r²SCAN+U shifted to the HSE06 gap run on CuMoF₆ [P1̄] finished: calculated onset above band gap = 0.07 eV, onset of direct absorption at 10 per μm = 2.39 eV, direct absorption at 589 nm = 0.00 per μm, efficiency of an ideal solar cell 0.5 μm thick by direct absorption = 16.7 %
r²SCAN shifted to the HSE06 gap run on UON [Pnma] finished: calculated onset above band gap = 0.22 eV, onset of direct absorption at 10 per μm = 2.50 eV, direct absorption at 589 nm = 0.00 per μm, efficiency of an ideal solar cell 0.5 μm thick by direct absorption = 13.6 %
r²SCAN+rVV10 shifted to the HSE06 gap run on CuIn₂Se₃I [Cm] finished: calculated onset above band gap = 0.09 eV, onset of direct absorption at 10 per μm = 2.28 eV, direct absorption at 589 nm = 6.3 per μm, efficiency of an ideal solar cell 0.5 μm thick by direct absorption = 30.4 %
r²SCAN+rVV10 shifted to the HSE06 gap run on Sr2CaP2 [Ibam] finished: calculated onset above band gap = 0.06 eV, onset of direct absorption at 10 per μm = 2.64 eV, direct absorption at 589 nm = 2.1 per μm, efficiency of an ideal solar cell 0.5 μm thick by direct absorption = 21.7 %
r²SCAN+rVV10 shifted to the HSE06 gap run on NpSe₂Cl₂ [C2/m] finished: calculated onset above band gap = 0.03 eV, onset of direct absorption at 10 per μm = 1.37 eV, direct absorption at 589 nm = 7.5 per μm, efficiency of an ideal solar cell 0.5 μm thick by direct absorption = 32.4 %
r²SCAN+rVV10 shifted to the HSE06 gap run on K₃Y₂UTe₆ [C2/m] finished: calculated onset above band gap = 0.06 eV, onset of direct absorption at 10 per μm = 3.55 eV, direct absorption at 589 nm = 3.0 per μm, efficiency of an ideal solar cell 0.5 μm thick by direct absorption = 28.0 %
r²SCAN+rVV10 shifted to the HSE06 gap run on KPaI₆ [C2/m] finished: calculated onset above band gap = 0.23 eV, onset of direct absorption at 10 per μm = 2.85 eV, direct absorption at 589 nm = 0.00 per μm, efficiency of an ideal solar cell 0.5 μm thick by direct absorption = 8.6 %
r²SCAN+rVV10 shifted to the HSE06 gap run on Rb2PbP2S6 [R-3m] finished: calculated onset above band gap = 0.08 eV, onset of direct absorption at 10 per μm = 2.43 eV, direct absorption at 589 nm = 4.6 per μm, efficiency of an ideal solar cell 0.5 μm thick by direct absorption = 28.9 %
r²SCAN+rVV10 shifted to the HSE06 gap run on rhombohedral C60 polymer (C) finished: calculated onset above band gap = 0.27 eV, onset of direct absorption at 10 per μm = 1.72 eV, direct absorption at 589 nm = 5.1 per μm, efficiency of an ideal solar cell 0.5 μm thick by direct absorption = 23.9 %
r²SCAN+U shifted to the HSE06 gap run on CaFe₂CmO₆ [P1̄] finished: calculated onset above band gap = 0.13 eV, onset of direct absorption at 10 per μm = 1.18 eV, direct absorption at 589 nm = 25 per μm, efficiency of an ideal solar cell 0.5 μm thick by direct absorption = 26.2 %
r²SCAN+rVV10 shifted to the HSE06 gap run on Cs₇Fe₄S₈ [Cc] finished: calculated onset above band gap = 0.36 eV, onset of direct absorption at 10 per μm = 2.30 eV, direct absorption at 589 nm = 0.00 per μm, efficiency of an ideal solar cell 0.5 μm thick by direct absorption = 12.7 %
r²SCAN shifted to the HSE06 gap run on KRu(SO₄)₂ [C2/m] finished: calculated onset above band gap = 0.39 eV, onset of direct absorption at 10 per μm = 3.50 eV, direct absorption at 589 nm = 0.00 per μm, efficiency of an ideal solar cell 0.5 μm thick by direct absorption = 3.3 %
r²SCAN+U shifted to the HSE06 gap run on Li₄CoAlO₆ [C2] finished: calculated onset above band gap = 0.04 eV, onset of direct absorption at 10 per μm = 2.35 eV, direct absorption at 589 nm = 0.00 per μm, efficiency of an ideal solar cell 0.5 μm thick by direct absorption = 18.7 %
r²SCAN+rVV10 shifted to the HSE06 gap run on Rb₂ZrAs₂ [Ibam] finished: calculated onset above band gap = 0.14 eV, onset of direct absorption at 10 per μm = 1.59 eV, direct absorption at 589 nm = 15 per μm, efficiency of an ideal solar cell 0.5 μm thick by direct absorption = 29.3 %
r²SCAN+rVV10 shifted to the HSE06 gap run on C₁₆H₄N₄Cl₄ [P1̄] finished: calculated onset above band gap = 0.03 eV, onset of direct absorption at 10 per μm = 2.30 eV, direct absorption at 589 nm = 0.00 per μm, efficiency of an ideal solar cell 0.5 μm thick by direct absorption = 16.7 %
r²SCAN+rVV10 shifted to the HSE06 gap run on La₂Zr₂O₅Te₂ [I4/mmm] finished: calculated onset above band gap = 0.59 eV, onset of direct absorption at 10 per μm = 3.33 eV, direct absorption at 589 nm = 0.13 per μm, efficiency of an ideal solar cell 0.5 μm thick by direct absorption = 13.2 %
r²SCAN+rVV10 shifted to the HSE06 gap run on Pb₂CeF₈ [C2/m] finished: calculated onset above band gap = 0.22 eV, onset of direct absorption at 10 per μm = 2.94 eV, direct absorption at 589 nm = 0.00 per μm, efficiency of an ideal solar cell 0.5 μm thick by direct absorption = 6.4 %
r²SCAN+rVV10 shifted to the HSE06 gap run on La₆IrBr₁₀ [P1̄] finished: calculated onset above band gap = 0.09 eV, onset of direct absorption at 10 per μm = 1.29 eV, direct absorption at 589 nm = 12 per μm, efficiency of an ideal solar cell 0.5 μm thick by direct absorption = 13.5 %
r²SCAN+rVV10 shifted to the HSE06 gap run on C₁₂H₁₄BiBr₅N₂ [P2₁/c] finished: calculated onset above band gap = 0.28 eV, onset of direct absorption at 10 per μm = 2.54 eV, direct absorption at 589 nm = 0.00 per μm, efficiency of an ideal solar cell 0.5 μm thick by direct absorption = 12.5 %
r²SCAN shifted to the HSE06 gap run on AgGa₅S₈ [P4̄2m] finished: calculated onset above band gap = 0.34 eV, onset of direct absorption at 10 per μm = 4.06 eV, direct absorption at 589 nm = 0.00 per μm, efficiency of an ideal solar cell 0.5 μm thick by direct absorption = 7.7 %
r²SCAN+rVV10 shifted to the HSE06 gap run on Tl₃RuCl₇ [Cm] finished: calculated onset above band gap = 0.08 eV, onset of direct absorption at 10 per μm = 1.58 eV, efficiency of an ideal solar cell 0.5 μm thick by direct absorption = 26.5 %
r²SCAN+rVV10 shifted to the HSE06 gap run on Ra₂CeS₄ [Pbam] finished: calculated onset above band gap = 0.18 eV, onset of direct absorption at 10 per μm = 2.69 eV, direct absorption at 589 nm = 0.00 per μm, efficiency of an ideal solar cell 0.5 μm thick by direct absorption = 11.6 %
r²SCAN shifted to the HSE06 gap + spin-orbit coupling run on PoS₂ [C2/m] finished: calculated onset above band gap = 0.12 eV, onset of direct absorption at 10 per μm = 1.93 eV, efficiency of an ideal solar cell 0.5 μm thick by direct absorption = 29.4 %
r²SCAN+rVV10 shifted to the HSE06 gap run on K₅OI₂Br [Immm] finished: calculated onset above band gap = 0.55 eV, onset of direct absorption at 10 per μm = 5.35 eV, direct absorption at 589 nm = 0.00 per μm, efficiency of an ideal solar cell 0.5 μm thick by direct absorption = 3.6 %